First-principles data

According to CCSD(T)//PBE0-D3(BJ), the gas-phase reaction TaF4(OEt) → TaF3(OEt) + F has a bond dissociation enthalpy at 298 K of 589.7 kJ/mol.

At the LAK on r²SCAN geometries level, a Ga atom (neighbours O at 1.83, 1.88 and 1.89 Å; nearest metal Zn at 2.84 Å; 1.58 Å from the defect) with the most spin in its sphere at an O vacancy (charge +1; the missing O was bonded to 1 In and 2 Ga; nearest metals Ga at 1.6 Å, Ga at 2.0 Å, In at 2.5 Å, Zn at 3.4 Å and Zn at 3.5 Å) in amorphous mixed oxide of indium, gallium and zinc in the atomic proportions 2:1:2 (remark: a learned potential made the glass; the structure isn't a minimum in HSE06; it may ionize in a larger cell; this form is never the stable one in HSE06) shows a net s spin on the atom (in its PAW sphere) of 0.147 electrons, a net p spin on the atom (in its PAW sphere) of 0.129 electrons and a net d spin on the atom (in its PAW sphere) of -0.001 electrons.

At the r²SCAN+rVV10 level, a substrate-free HfO2 film 8 cation layers thick, cut parallel to the (011) plane of the monoclinic P21/c crystal (each face losing 3 O per 37 Å² and gaining 2 F for every O lost) (remark: the same calculation in HSE06 missed its lab check; the k-mesh can miss a band edge) shows an ionisation energy (from the bulk band edge, mean of both faces) of 9.75 eV.

According to r²SCAN + T-matrix and Boltzmann transport, Ta on Ga's site in ZnInGaO4 (R3m) (ordered model, charge +2, no free-carrier scattering, 1e20 defects/cm³, averaged over directions) (remark: this method missed its lab check on dopants that give free carriers; the real, disordered material conducts heat much less well) has a lattice thermal conductivity at 300 K (with only the defect's mass change) of 21.6 W/(m K).

According to HSE06 on r²SCAN geometries, a Zn atom (neighbours O at 1.91, 1.94, 1.96 and 2.15 Å; nearest metal Ga at 2.90 Å; 3.14 Å from the defect) at an O vacancy (charge +2; the missing O was bonded to 3 Ga; nearest metals Ga at 2.0 Å, Ga at 2.1 Å, Ga at 2.2 Å, Zn at 2.7 Å and Zn at 3.1 Å) in amorphous mixed oxide of indium, gallium and zinc in the atomic proportions 1:2:1 (remark: such values missed their lab check; a learned potential made the glass) has a quadrupole coupling C_Q of ⁶⁷Zn of 27.8 MHz and a field-gradient asymmetry η of 0.61.

At the DFT (r2SCAN) level, Zn_La in A-La2O3 (spin-polarized, total moment 2 μB at charge state +1 and 1 μB at charge state 0) (remark: the same atoms are lower as another defect) shows a mass-weighted displacement ΔQ between the charge states (+1/0) of 6.64 amu^½ Å and a largest displacement of an atom between the charge states (+1/0) of 0.93 Å.

At the r²SCAN+rVV10 level, one H2O molecule in Al2O3 in non-crystalline form (site of lowest insertion energy in one supercell, nearest atom of the unperturbed glass 2.1 Å from its center, tightest contact H–O 1.37 Å, thermal motion neglected) (remark: a learned potential made the glass; for the intact gas, which may also react with the glass) shows a harmonic wavenumber of the guest with the glass held still (highest mode) of 3730 cm-1, a harmonic wavenumber of the guest with the glass held still (2nd highest mode) of 2170 cm-1, a harmonic wavenumber of the guest with the glass held still (3rd highest mode) of 1490 cm-1, a harmonic wavenumber of the guest with the glass held still (4th highest mode) of 1210 cm-1, a harmonic wavenumber of the guest with the glass held still (5th highest mode) of 860 cm-1 and a harmonic wavenumber of the guest with the glass held still (6th highest mode) of 680 cm-1.

According to rev-vdW-DF2, the inward H diffusion step at the IrAl(110) surface terminated by Al and Ir (2.0 H nm⁻², initial state: lowest-energy site ≤ 2.15 Å deep, final state: lowest-energy site 2.15–4.3 Å deep) (remark: not checked against measurements) has an overall barrier (without zero-point energy) of 0.81 eV, a zero-point correction to the barrier of 0 eV and a rate prefactor (300 °C) of 9.7e+12 s⁻¹.

According to transition-state theory on optB88-vdW//r²SCAN+rVV10, the reaction Ru(EtCp)2 → C14H17Ru* + H* (by C-H scission; Ru(EtCp)2 = bis(ethylcyclopentadienyl)ruthenium) at a full inhibitor layer of CF3COOH (bound by CF3COOH → C2O2F3* + ½ H2; 6.3 per nm²) on clean Ru(0001) (supercell area 1.57 nm², p_gas = 10 Pa) (remark: not checked against measurements; from a constrained structure, not a true saddle; the inhibitors move aside, over an unknown barrier; with estimated vibrations) has a Arrhenius activation energy of the reaction from the adsorbed state (250 °C) of 4.52 eV, a log10 of the rate constant of the reaction from the adsorbed state in s⁻¹ (250 °C) of -30.7 and a log10 of the reaction probability per collision (250 °C) of -39.6.

At the RPBE//rev-vdW-DF2 level, the reaction SiH3N(CH3)2* → SiH2N(CH3)2* + H* on Mo(321) (remark: not checked against measurements) shows a reaction energy (each species adsorbed separately) of -0.83 eV.

According to HSE06 on r²SCAN+rVV10 geometries, (Mg, Ta) co-doped layered hexagonal AlN with 25% Mg and 12.5% Ta on the cation sites, layers held flat (0% biaxial strain relative to the wurtzite phase's (0001) plane, one Al30Mg12Ta6N48 SQS cell) (remark: this method missed its lab check) has a theoretical band gap (counting any defect levels) of 1.59 eV.

According to PBEsol on r²SCAN+rVV10 geometries, wurtzite Al0.954Sc0.046N, 180° domain wall, (10-10) wall plane (inversion boundary IDB* with zigzag structure, one sample of random alloy disorder on 216 sites) (remark: not checked against measurements) has a wall energy of 227 mJ/m² and a mean barrier for the wall to move one step, held flat of 480 mJ/m².

At the a collision-limit estimate on CCSD(T)//PBE0-D3(BJ) level, the gas-phase reaction Ru(PhEt)(chd) → Ru(PhEt) + chd (PhEt: ethylbenzene, chd: 1,3-cyclohexadiene) (remark: not checked against measurements) shows a log10 of an upper bound on the high-pressure rate constant in s⁻¹ (200 °C) of -21.1, a log10 of an upper bound on the high-pressure rate constant in s⁻¹ (300 °C) of -13.8 and a log10 of an upper bound on the high-pressure rate constant in s⁻¹ (400 °C) of -8.7.

At the RPBE on rescaled rev-vdW-DF2 geometries level, Si antisite (Co site, 1.9 Å below the surface) in Co/Si-terminated CoSi2(110) (remark: the same calculation in rev-vdW-DF2 missed its lab check on pure metals; metastable, as a structure with a displaced host atom lies lower) shows a substitution energy (Si taken from solid Si, Co returned to ferromagnetic solid Co) of 1.74 eV and a segregation energy (from the like site 3.8 Å deep, negative if this site is favored) of -0.12 eV.

At the rev-vdW-DF2 level, CO2 adsorbed on Si-terminated ZrSi2(021) (axes c < a < b) shows a shortest bond from adsorbate O to surface Zr of 2.22 Å, a shortest bond from adsorbate C to surface Si of 1.96 Å, a shortest bond from adsorbate C to surface Zr of 2.66 Å and a O-C bond length within the adsorbate of 1.28 Å.

At the hybrid DFT (HSE06) level, the Σ65 (740)[001] symmetric tilt grain boundary in diamond-cubic Si (remark: from thin grains and few k-points, so it can be tenths of an eV off) shows a theoretical band gap of 1.23 eV, a highest occupied level relative to the bulk valence band maximum of 0.00 eV and a lowest empty level relative to the bulk conduction band minimum of 0.09 eV.

At the r²SCAN on r²SCAN+rVV10 geometries level, the reaction Si-C + NH3 → Si-NH2 + H-C of one molecule with one Si-C bond in amorphous SiC:H dielectric whose H atomic fraction is 42% (represented by Si40C44H60) (one representative site: d(Si–C) = 1.9 Å, attacked Si neighbors 4 C, leaving C neighbors 2 H + 2 Si, ∠Si–C–X = 106°, 108°, 109° from this bond) (remark: barely checked against measurements; the glass is a bond-switching model; probably about 0.2 eV too low, to judge by coupled cluster on molecules) shows a transition-state energy (relative to the free gas and the empty glass) of 3.91 eV and an activation barrier (from the molecule's lowest state beside the bond) of 3.67 eV.

According to PBEsol at r²SCAN's lattice, the C_Si–Ge_Si complex in low quartz (SiO2) (charge +1, C1 symmetry, local vibrational mode: the 2nd highest of 2) (remark: its lab check passed, but had no case like this) has a harmonic wavenumber of 1459 cm-1.

At the PBE0-D3(BJ)//ωB97X-D3(BJ) level, dissociative ionization of gas-phase OsF3 by electron impact to give OsF2⁺ + F + 2e⁻ (remark: not checked against measurements) shows a thermochemical threshold energy at 0 K of 13.57 eV.

According to CCSD(T)//ωB97X-D3(BJ), the abstraction reaction GeH4 + CH3 → GeH3 + CH4 in the gas phase has a reaction enthalpy at 298 K of -75.9 kJ/mol.

At the DFT (r2SCAN) level, an O atom (bonded to 3 Ga; 3.51 Å from the defect) at interstitial H (charge -1; as a hydroxyl; nearest metals Zn at 2.4 Å, Zn at 2.5 Å, Zn at 2.6 Å, Ga at 2.6 Å and Zn at 3.0 Å) in amorphous In-Ga-Zn oxide (In:Ga:Zn = 1:3:6) (remark: not checked against measurements; a learned potential made the glass; metals trap two of the electrons, and in HSE06 such forms are almost never as stable as charge +1; includes a lasting rearrangement of the glass; without the cell's charged background, about 0.2 eV higher per unit of positive charge; with the core hole its sign may differ) shows an initial-state O 1s binding-energy shift (relative to its element's mean in the defect-free film) of 0.68 eV and an initial-state O 1s binding-energy shift (relative to the same atom without the defect) of 0.08 eV.

At the HSE06 + one-dimensional multiphonon theory level, Pb_Ga in wurtzite GaN (#186) (spin-polarized, total moment 1 μB at charge state 0 and 0 μB at charge state -1) (remark: such values missed their lab check badly, and real capture can be far faster) shows a direct multiphonon capture cross-section at 300 K (electron capture at charge 0) of 2.9e-15 cm², a direct multiphonon capture cross-section at 150 K (electron capture at charge 0) of 8.5e-16 cm², a direct multiphonon capture cross-section at 450 K (electron capture at charge 0) of 5.4e-15 cm², a direct multiphonon capture coefficient at 300 K (electron capture at charge 0) of 7.4e-08 cm³/s and an activation energy of the capture cross-section near 300 K (electron capture at charge 0) of 0.05 eV.

At the optB88-vdW//rev-vdW-DF2 level, the elementary step Al(CH3)2Cl* + RhCl(PF3)2* → Al(CH3)2Cl2* + Rh(PF3)2* on Al/Rh-terminated RhAl(110) (remark: this method puts whole depositions too far uphill) shows a reaction energy (each species adsorbed separately) of -0.56 eV.

According to HISS, V_O defect in the interface region of a-SiO2 on a-InGaZnO4 (1.6 Å into the amorphous SiO2 from interface 1, total charge +2, reaction: H in the O vacancy + H on a nearby anion → the vacancy + H2) (remark: one path at one site in one model; an end point may not be fully relaxed; may include a change elsewhere in the stack; more than one step, with one saddle converged; the path dips below its start; not checked against measurements) has a forward barrier of 1.16 eV.